DFT results

Within DFT-r2SCAN, GeV2O4(OH)2 (Pnma) is found to have a magnetic moment per atom of 0.00 μB/atom. rhombohedral Zr<sub>3</sub>Sn<sub>2</sub>C<sub>2</sub> (R-3m) was studied in DFT-r2SCAN, where its magnetic moment per atom equals 0.00 μB/atom. hexagonal actinium triiodide (P6<sub>3</sub>/m) was studied in DFT-r2SCAN, where its magnetic moment per atom equals 0.00 μB/atom. Within DFT-r2SCAN, orthorhombic K<sub>2</sub>Sr<sub>2</sub>NiAs<sub>2</sub>S<sub>2</sub> (Cmcm) is found to have a magnetic moment per atom of 0.00 μB/atom. rhombohedral Pd<sub>3</sub>Te<sub>2</sub> (R32) was studied in DFT-PBEsol, where its magnetic moment per atom equals 0.00 μB/atom. orthorhombic Fe<sub>5</sub>Co<sub>6</sub>Ga (Immm) was studied in DFT-r2SCAN, where its magnetic moment per atom equals 2.07 μB/atom. Within DFT-r2SCAN, trigonal AgMg<sub>4</sub>GaS<sub>6</sub> (P3) is found to have a magnetic moment per atom of 0.00 μB/atom. Ti9O17 (Cm) was studied in DFT-r2SCAN, where its magnetic moment per atom equals 0.06 μB/atom. Within r2SCANh, triclinic CaUZr<sub>22</sub>O<sub>24</sub>N<sub>16</sub> (P1) is found to have a magnetic moment per atom of 0.00 μB/atom. orthorhombic Be<sub>5</sub>Sb<sub>2</sub>Te<sub>4</sub> (Pnma) was studied in r2SCAN+rVV10, where its magnetic moment per atom equals 0.00 μB/atom. trigonal In<sub>4</sub>Ga<sub>8</sub>O<sub>15</sub>(AsO<sub>4</sub>)<sub>2</sub> (P321) was studied in r2SCAN+rVV10, where its magnetic moment per atom equals 0.00 μB/atom. tetragonal indium monochloride (P4/nmm) was studied in r2SCAN+rVV10, where its magnetic moment per atom equals 0.00 μB/atom. Within r2SCAN+rVV10, monoclinic Na<sub>3</sub>VSe<sub>4</sub> (P2<sub>1</sub>/c) is found to have a magnetic moment per atom of 0.00 μB/atom. Within HSEsol, La3InO6 (R-3) is found to have a magnetic moment per atom of 0.00 μB/atom. Within DFT-r2SCAN, rhombohedral Y<sub>2</sub>Bi<sub>12</sub>PtRuO<sub>24</sub> (R-3) is found to have a magnetic moment per atom of 0.00 μB/atom. Within DFT-r2SCAN, trigonal NaScHf<sub>2</sub>S<sub>6</sub> (P-31m) is found to have a magnetic moment per atom of 0.00 μB/atom. orthorhombic CsYbGaSe<sub>3</sub> (Cmcm) was studied in DFT-r2SCAN (remark: the magnetic order is undecided), where its magnetic moment per atom equals 0.03 μB/atom. cubic SrCuAs (P2<sub>1</sub>3) was studied in DFT-r2SCAN, where its magnetic moment per atom equals 0.00 μB/atom. tetragonal Li<sub>2</sub>AlBS<sub>4</sub> (I-4) was studied in DFT-HSE06, where its magnetic moment per atom equals 0.00 μB/atom. Within DFT-r2SCAN, tetragonal Cu<sub>2</sub>Al (I4/mmm) is found to have a magnetic moment per atom of 0.00 μB/atom. rhombohedral K<sub>3</sub>Sc<sub>4</sub>Te<sub>8</sub> (R-3m) was studied in r2SCAN+rVV10, where its magnetic moment per atom equals 0.00 μB/atom. Within r2SCAN+rVV10, monoclinic CsSc<sub>10</sub>Hf<sub>4</sub>S<sub>24</sub> (P2/m) is found to have a magnetic moment per atom of 0.00 μB/atom. NaCa3La3Cd6As6Se5 (P3m1) was studied in DFT-r2SCAN, where its magnetic moment per atom equals 0.00 μB/atom. cubic BaPdSi (P2<sub>1</sub>3) was studied in DFT-PBEsol, where its magnetic moment per atom equals 0.00 μB/atom. Within r2SCAN+rVV10, monoclinic K<sub>4</sub>MgS<sub>3</sub> (C2/m) is found to have a magnetic moment per atom of 0.00 μB/atom. ZrCuGe (I4/mmm) was studied in DFT-r2SCAN, where its magnetic moment per atom equals 0.00 μB/atom. tetragonal Rb<sub>2</sub>HgCdF<sub>6</sub> (I4/m) was studied in DFT-r2SCAN, where its magnetic moment per atom equals 0.00 μB/atom. Within DFT-r2SCAN, tetragonal thulium digermanate (remark: 4f moments left out) is found to have a magnetic moment per atom of 0.00 μB/atom. trigonal Tl<sub>3</sub>Hf<sub>7</sub>TaSb<sub>4</sub>S<sub>24</sub> (P312) was studied in DFT-r2SCAN, where its magnetic moment per atom equals 0.00 μB/atom. Within r2SCAN+rVV10, monoclinic SnNbO<sub>3</sub>F (P2<sub>1</sub>/c) is found to have a magnetic moment per atom of 0.00 μB/atom. Within DFT-r2SCAN, triclinic Na<sub>8</sub>Mg<sub>2</sub>In<sub>4</sub>SnGeTeSe<sub>4</sub>S<sub>11</sub> (P1) is found to have a magnetic moment per atom of 0.00 μB/atom. monoclinic bismuth(III) arsenate (C2/c) was studied in r2SCAN+rVV10, where its magnetic moment per atom equals 0.00 μB/atom.